Simulation summary

At the DFT-LDA level, a neutral N interstitial in Ti6VSb2 [P-62m] (27-atom cell) shows a density of states within about 0.4 eV of the Fermi level of 1.017 states/eV per atom.